BaLaNb2O3N3 in Pmc21, (210) surface / DFT-r2SCAN / valence band maximum below the vacuum level 5.44 eV
Sc2Mn5S8(110) slab in I-4m2 / DFT-r2SCAN / valence band maximum below the vacuum level 6.33 eV